Computed values

According to HISS, a N3≡Ga• dangling bond near the SiO<sub>2</sub>/GaN polar-face interfaces (0.7 Å into the GaN from interface 1, the Ga face, (0001), of GaN against SiO2, total charge 0, reaction: Ga-H + HF → Ga-F + H2) (remark: one path at one site in one model; the H2 is bound to the site; an end point may not be fully relaxed; the path dips below its end; not checked against measurements) has a ΔE = E<sub>final</sub> − E<sub>initial</sub> of -0.68 eV. According to HISS, an interfacial Si dangling bond (O₂Si back-bonds) at the Si(001)/SiO<sub>2</sub> interface, structural model 2 (0.9 Å into the amorphous SiO2 from interface 1, total charge 0, reaction: Si-H → bare Si + H in a nearby bond) (remark: one path at one site in one model; the same calculation in HSE06 missed its lab check) has a ΔE = E<sub>final</sub> − E<sub>initial</sub> of 2.84 eV. According to RPBE, non-defect Hf-O bond near the interface of a-SiO<sub>2</sub> covered by a-HfO<sub>2</sub> (2.1 Å into the amorphous HfO2 from interface 1, total charge 0, reaction: among the atoms of Hf-O + H2O, a step that breaks Hf-O, Hf-O, Hf-O and O-H and forms Hf-O, Hf-O, Hf-O, Hf-O, Hf-O and O-H) (remark: one path at one site in one model; not checked against measurements) has a ΔE = E<sub>final</sub> − E<sub>initial</sub> of 1.59 eV. At the HISS level, a C dangling bond (backed by three Si, a C adatom over a second-layer C) near the interface of nitrided SiO2 on the polar faces of 4H-SiC (0.5 Å into the amorphous SiO2 from interface 1, the Si face, (0001), of 4H-SiC against nitrided SiO2, total charge +1, reaction: C-H + H in a bond of the channel → bare C + H2) (remark: one path at one site in one model; the bonds that change differ from those named; an end point may not be fully relaxed; the path dips below its end; the same calculation in HSE06 missed its lab check) shows a ΔE = E<sub>final</sub> − E<sub>initial</sub> of 0.05 eV.